| Crystal | Case | Functional | Remark | Log10 of the rate of crossing the barrier in s⁻¹ (from the gas at 1 Torr, per free site, 400 °C) | Log10 of the rate of crossing the barrier in s⁻¹ (from the gas at 1 Torr, per free site, 600 °C) | Log10 of the rate of crossing the barrier in s⁻¹ (from the gas at 1 Torr, per free site, 800 °C) | Log10 of the rate of crossing the barrier in s⁻¹ (from the gas at 1 Torr, per free site, 1000 °C) |
|---|---|---|---|---|---|---|---|
| hydrogen-covered silicon (110) surface | reaction SiH4(g) + H* → SiH3* + H2(g) (exchange with a surface group; the molecule's Si atom gives one of its own H atoms to the leaving group, and takes the surface's) at a surface Si atom, surface supercell of 1.25 nm² | transition-state theory on ωB97M-V//r2SCAN+rVV10 | not checked against measurements | -11.7 | -7.6 | -5.0 | -3.2 |